First-principles data

| Formula | Space group | Theory | Result |
|---|---|---|---|
| K2Na3TlO4 | #58 | DFT-r2SCAN | O 2p PDOS per atom integrated over occupied states 5.2; normalized first moment of the occupied O 2p projected density of states about the VBM -0.79 eV |
| PtSeBr2 | P-1 | DFT-HSE06 | calculated electronic band gap 1.8 eV |
| C16H14 | P21 | r2SCAN+rVV10 | minimum C–H interatomic distance 1.08 angstrom; distance between nearest carbon atoms 1.34 angstrom |
| K4ReO5 | #79 | DFT-r2SCAN | electric field gradient V_zz at K -3.27 ×10²¹ V/m²; EFG asymmetry parameter η at the K site 0.50; K quadrupolar coupling magnitude 4.76 MHz; highest NQR transition frequency for K 2.48 MHz; electric field gradient V_zz at Re 70.7 ×10²¹ V/m²; EFG asymmetry parameter η at the Re site 0.00 |
| MgRh3Ge7 | #167 | DFT-r2SCAN | Re(ε) at 633 nm 6.5; dielectric loss factor ε″ at 633 nm wavelength 25 |
| IrH2Cl6 | #15 | r2SCAN+rVV10 shifted to the HSE06 gap | calculated optical absorption onset relative to E_g 0.06 eV; photon energy at which the direct absorption coefficient reaches 10 μm⁻¹ 2.32 eV; linear absorption coefficient (direct transitions, 589 nm) 0.30 per μm; ideal PCE at 0.5 μm absorber thickness (direct transitions only) 29.3 % |
| Rb6MgCl8 | Fm-3m | r2SCAN+rVV10 | CBM effective mass 0.53 mₑ |
| Tl2MgGeSe4 | #121 | r2SCAN+rVV10 | Tl 6s PDOS per atom integrated over occupied states 1.8; normalized first moment of the occupied Tl 6s projected density of states about the VBM -4.56 eV; Tl 6p PDOS per atom integrated over occupied states 1.1; Ge 4s PDOS per atom integrated over occupied states 1.3; normalized first moment of the occupied Ge 4s projected density of states about the VBM -9.54 eV; Ge 4p PDOS per atom integrated over occupied states 2.3 |
| NaTl3(SeO3)2 | P-3m1 | DFT-r2SCAN | energy above the hull (EAH) 18 meV atom⁻¹; crystal binding energy relative to isolated atoms 3.51 eV per atom; density 6.56 g cm⁻³; ΔE_f with SOC -1.016 eV per atom |
| SrGaF6 | #166 | DFT-r2SCAN | ε″ (interband, 0.5 eV) 6.5; ε″ (interband, 0.75 eV) 3.9; ε″ (interband, 1 eV) 2.5; ε″ (interband, 1.25 eV) 1.3; ε″ (interband, 1.5 eV) 0.86; ε″ (interband, 2 eV) 0.16 |
| Eu3Ag2 | #127 | DFT-r2SCAN | absorption cross section per unit volume of a small sphere in water from 400 to 700 nm 35 μm²/μm³; absorption cross section per unit volume of a small sphere in water from 700 to 1350 nm 6.6 μm²/μm³ |
| BaTh(PO4)2 | C2/c | r2SCAN shifted to the HSE06 gap | index of refraction at 25° to the a-axis for a wavelength of 589 nm 1.73; RI at 589 nm (13° from the c axis) 1.75; refractive index for 589 nm light polarised parallel to the b-axis 1.76 |
| V2IrGa | #71 | DFT-r2SCAN | ε″ (interband, 3 eV) 20; ε″ (interband, 5 eV) 13 |
| C7H7LaN2O8 | P-1 | DFT-HSE06 | calculated direct band gap 4.46 eV; calculated band gap with SOC 4.42 eV |
| Fe3(SO4)2(OH)5·2H2O | #1 | r2SCAN+U+rVV10 shifted to the HSE06 gap | photon energy at which the direct absorption coefficient reaches 1 μm⁻¹ 3.81 eV; calculated optical absorption onset relative to E_g 0.08 eV; photon energy at which the direct absorption coefficient reaches 10 μm⁻¹ 4.23 eV; linear absorption coefficient (direct transitions, 589 nm) 0.00 per μm; ideal PCE at 0.5 μm absorber thickness (direct transitions only) 0.3 % |
| bismuth monosulfide | #164 | r2SCAN+rVV10 | average Bader volume of Bi 26.7 Å³; average Bader volume of S 28.5 Å³ |